Simulation summary

[r2SCAN] Ti10Mn8FeCu in I4/mmm (remark: doubtful: the cells may be in different spin or electronic states, so their differences needn't come from the stated change): electronic density of states near the Fermi level (within about 0.4 eV) = 1.048 states/eV per atom
[r2SCAN] CaAuCd3 in I4mm: unit-cell parameter a = 4.225 Å, c-axis lattice parameter = 13.40 Å, calculated density = 7.972 g cm⁻³, mean nearest-neighbor separation = 2.867 Å
[GFN1-xTB (tight binding)] NbWZr2S8 in P3m1 (remark: doubtful: it relaxed to a cell whose proportions differ from the given one's by over 8%): electronic density of states near the Fermi level (within about 0.4 eV) = 0.509 states/eV per atom
[PBEsol+DMFT] FeGaO4 in P21/c, with the lattice vectors of RuGaO4: highest long-lived on-site d-electron moment in the paramagnetic (PM) phase = 2.982 μ_B, maximum instantaneous local moment of a d shell = 3.233 μ_B
[HSEsol] cubic perovskite GeTiO3: absorption edge at α = 10 μm⁻¹ = 3.784 eV, reflectivity R(λ = 589 nm) = 24.61 %, refractive index at 589 nm = 2.969, extinction coefficient k at 589 nm = 0.000, refractive index at 193 nm = 2.256, extinction coefficient k at 193 nm = 2.460
[HSE03+SOC] Zr4Ta2SiC4 in C2/m, at 8 GPa: electronic density of states near the Fermi level (within about 0.4 eV) = 0.284 states/eV per atom
[HSE06] B7N3P3As in Imm2, +2.4% uniaxial strain parallel to [001]: theoretical E_gap = 1.25 eV
[BEEF-vdW] Zr4CoNiGe2Si2 in Cm: electronic density of states near the Fermi level (within about 0.2 eV) = 0.582 states/eV per atom
[r2SCAN] FePdNi in Amm2 (remark: doubtful: it includes the strain energy of another functional's geometry): heat of formation = -0.08 eV atom⁻¹
[LDA] In4Ga2Se5S in P3m1, at 4 GPa: orientationally averaged effective hole mass (harmonic average) = 0.110 m_0
[r²SCAN+D3(BJ)] LiCuCl3 in Cmc21: heat of formation = -1.25 eV atom⁻¹
[B3LYP] K2AgCoCl6 in P-3m1: theoretical min. direct gap = 2.854 eV